* aluminum replacing hafnium paired with a vacancy of oxygen at the 180-degree domain wall on (010) in polar orthorhombic (Pca21) Hf0.5Zr0.5O2, tetragonal pattern: kept, polar layers: in register, cation order: alternating planes along c, defect charge: +1, positions in nonpolar parent cell: (0, 0, 0) and (-0.25, -0.25, 0.25), O site coordination: 3, wall area per defect: 53 Å², wall motion path: O stays in its cation tetrahedron: PBEsol on r2SCAN+rVV10 geometries (remark: not checked against measurements; the wall slides freely from some places; only estimated from the clean wall's barrier; uncorrected for its images' field, which can attract the wall) highest overall climb for the wall to pass the defect (easier direction) 1.213 eV, highest overall climb for the wall to pass the defect (harder direction) 1.285 eV
* Si dopant on the Hf site at the 180° (110) domain wall in orthorhombic Pca2_1 Hf0.5Zr0.5O2, with the tetragonal pattern reversed and the polar layers in register, cations ordered in planes that alternate along c, charge 0, defect at (0, 0, 0) of the non-polar parent's cell, one defect per 74 Å² of wall, wall moving with oxygen crossing the cation plane: r2SCAN+rVV10 (remark: not checked against measurements; depends on the cell's width) highest overall climb for the wall to pass the defect (easier direction) 0.813 eV, highest overall climb for the wall to pass the defect (harder direction) 1.010 eV, barrier for the same area of wall without the defect 0.245 eV
* V_O at the 180° (100) domain wall in orthorhombic Pca2_1 HfO2, with the tetragonal pattern reversed and the polar layers in register, charge 0, defect at (0.25, 0.75, 0.25) of the non-polar parent's cell, 3-fold O site, one defect per 51 Å² of wall, wall moving with oxygen crossing the cation plane: HSE06 on r2SCAN+rVV10 geometries (remark: not checked against measurements; the wall slides freely from some places) highest overall climb for the wall to pass the defect (easier direction) 0.436 eV, highest overall climb for the wall to pass the defect (harder direction) 0.459 eV
* V_O at the 180° (100) domain wall in orthorhombic Pca2_1 ZrO2, tetragonal mode preserved across the wall, polar layers in registry, charge state 0, defect at (0.25, 0.75, 0.25) in the nonpolar parent cell, 3-fold coordinated O site, one defect per 51 Å² of wall, wall motion with O remaining inside its cation tetrahedron: LDA on r2SCAN+rVV10 geometries (remark: not checked against measurements; the wall slides freely from some places; the fixed cell favours places midway through a step; depends on the cell's width) highest overall climb for the wall to pass the defect (easier direction) 0.326 eV, highest overall climb for the wall to pass the defect (harder direction) 0.354 eV
* Gd in place of Hf at the 180° domain wall on (010) in polar orthorhombic (Pca21) Hf0.5Zr0.5O2, with the tetragonal pattern kept and the polar layers in register, cations ordered in planes that alternate along c, charge -1, defect at (0, 0, 0) of the non-polar parent's cell, one defect per 53 Å² of wall, wall moving with oxygen staying in its cation tetrahedron: HSE06 on r2SCAN+rVV10 geometries (remark: not checked against measurements; uncorrected for its images' field, which can attract the wall) highest overall climb for the wall to pass the defect (easier direction) 0.298 eV, highest overall climb for the wall to pass the defect (harder direction) 0.422 eV
* a vacancy of O at the 180° domain wall on (010) in polar orthorhombic (Pca21) Hf0.5Zr0.5O2, with the tetragonal pattern kept and the polar layers in register, cations ordered in planes that alternate along c, charge +2, defect at (0.25, 0.25, 0.25) of the non-polar parent's cell, 4-fold O site, one defect per 53 Å² of wall, wall moving with oxygen staying in its cation tetrahedron: PBEsol on r2SCAN+rVV10 geometries (remark: not checked against measurements; the wall slides freely from some places; uncorrected for its images' field, which can attract the wall) highest overall climb for the wall to pass the defect (easier direction) 0.863 eV, highest overall climb for the wall to pass the defect (harder direction) 0.929 eV
* wurtzite GaN with Sc on an Ga site paired with a vacant N site at the 180° domain wall on (21-30), IDB* with kinks 2.5 u.c. apart, migration step = shift of the existing kinks, q = +1, r1 = (0.333, 0.667, 0), r2 = (-0.333, 0.333, 0) (fractional, nonpolar parent cell), A_wall = 87 Å² per defect: r2SCAN on r2SCAN+rVV10 geometries (remark: not checked against measurements; uncorrected for its images' field, which can attract the wall) highest overall climb for the wall to pass the defect (easier direction) 1.598 eV, highest overall climb for the wall to pass the defect (harder direction) 1.601 eV
* Y replacing a host Hf atom at the head-to-tail 90° domain wall lying in the (011) plane of orthorhombic HfO2 (Pca2_1, No. 29), (a,c,b) twin with b and c interchanged, q = -1, defect site (0.5, 0.5, 0) in the nonpolar reference cell, 1 defect per 74 Å² of DW, DW migration with each O staying inside its cation tetrahedron: PBEsol on r2SCAN+rVV10 geometries (remark: not checked against measurements; the periodic cell distorts the wall's potential step; the wall slides freely from some places; uncorrected for its images' field, which can attract the wall) highest overall climb for the wall to pass the defect (easier direction) 0.167 eV, highest overall climb for the wall to pass the defect (harder direction) 0.189 eV
* Ce dopant on the Hf site at the 180° (100) domain wall in orthorhombic Pca2_1 Hf0.5Zr0.5O2, with the tetragonal pattern reversed and the polar layers in register, cations ordered in planes that alternate along c, charge 0, defect at (0, 0, 0) of the non-polar parent's cell, one defect per 51 Å² of wall, wall moving with oxygen crossing the cation plane: r2SCAN+rVV10 (remark: not checked against measurements; the wall slides freely from some places) highest overall climb for the wall to pass the defect (easier direction) 0.367 eV, highest overall climb for the wall to pass the defect (harder direction) 0.414 eV
* La in place of Hf at the 180° domain wall on (110) in polar orthorhombic (Pca21) Hf0.5Zr0.5O2, with the tetragonal pattern reversed and the polar layers in register, cations ordered in planes that alternate along c, charge -1, defect at (0, 0, 0) of the non-polar parent's cell, one defect per 74 Å² of wall, wall moving with oxygen crossing the cation plane: LDA on r2SCAN+rVV10 geometries (remark: not checked against measurements; the wall slides freely from some places; depends on the cell's width; uncorrected for its images' field, which can attract the wall) highest overall climb for the wall to pass the defect (easier direction) 0.422 eV, highest overall climb for the wall to pass the defect (harder direction) 0.460 eV
* wurtzite AlN with Mg on an Al site paired with a vacant N site at the 180° domain wall on (10-10), IDB*-type inversion domain wall (zigzag), defect in the +2 charge state at (0.333, 0.667, 0) and (-0.333, 0.333, 0) of the non-polar reference cell, areal defect density 1/93 Å⁻², flat-wall migration: r2SCAN+rVV10 (remark: not checked against measurements; uncorrected for its images' field, which can attract the wall) highest overall climb for the wall to pass the defect (easier direction) 3.703 eV, highest overall climb for the wall to pass the defect (harder direction) 3.986 eV
* aluminum replacing zirconium paired with a vacancy of oxygen at the 180-degree domain wall on (010) in polar orthorhombic (Pca21) ZrO2, wall: locally Pbca with tetragonal pattern reversed and polar layers in register, charge: +1, defect positions: (0, 0, 0) and (0.25, -0.25, -0.25) in nonpolar parent cell, site: O (CN 3), wall area per complex: 54 Å², wall motion: O crosses cation plane: PBEsol on r2SCAN+rVV10 geometries (remark: not checked against measurements; the defect partly reverses its neighbours; a lower path may be missing; a well on the path isn't counted; uncorrected for its images' field, which can attract the wall) highest overall climb for the wall to pass the defect (easier direction) 1.052 eV, highest overall climb for the wall to pass the defect (harder direction) 1.522 eV
* tetragonal PbTiO3:In (In_Ti at a head-to-tail 90° DW, wall plane (101)), charge state -1, defect at fractional coordinates (0.5, 0.5, 0.5) of the nonpolar parent cell, one defect per 89 Å² of domain wall: PBEsol on r2SCAN+rVV10 geometries (remark: not checked against measurements; the periodic cell distorts the wall's potential step; uncorrected for its images' field, which can attract the wall; a lower bound) highest overall climb for the wall to pass the defect (easier direction) 0.150 eV, highest overall climb for the wall to pass the defect (harder direction) 0.150 eV
* Si in place of Hf at the head-to-tail 90° domain wall on (011) in polar orthorhombic (Pca21) HfO2, a twin that exchanges b and c, by the operation (a,c,b), charge 0, defect at (0, 0, 0) of the non-polar parent's cell, one defect per 74 Å² of wall, wall moving with oxygen staying in its cation tetrahedron: LDA on r2SCAN+rVV10 geometries (remark: not checked against measurements; the wall slides freely from some places; only estimated from the clean wall's barrier) highest overall climb for the wall to pass the defect (easier direction) 0.635 eV, highest overall climb for the wall to pass the defect (harder direction) 0.635 eV
* Si_Al–C_N pair at the 180° (11-20) domain wall in wurtzite AlN, armchair inversion domain wall kept flat as it moves, net defect charge 0, positions (0.333, 0.667, 0) and (-0.333, 0.333, 0) in the non-polar parent unit cell, 107 Å² of wall per defect pair: r2SCAN+rVV10 (remark: not checked against measurements) highest overall climb for the wall to pass the defect (easier direction) 2.415 eV, highest overall climb for the wall to pass the defect (harder direction) 2.450 eV, barrier for the same area of wall without the defect 2.042 eV
* N in place of O at the 180° domain wall on (010) in polar orthorhombic (Pca21) Hf0.5Zr0.5O2, with the tetragonal pattern kept and the polar layers in register, cations ordered in planes that alternate along c, charge -1, defect at (0.25, 0.75, 0.25) of the non-polar parent's cell, 3-fold O site, one defect per 53 Å² of wall, wall moving with oxygen staying in its cation tetrahedron: PBEsol on r2SCAN+rVV10 geometries (remark: not checked against measurements; the wall slides freely from some places; uncorrected for its images' field, which can attract the wall) highest overall climb for the wall to pass the defect (easier direction) 0.400 eV, highest overall climb for the wall to pass the defect (harder direction) 0.423 eV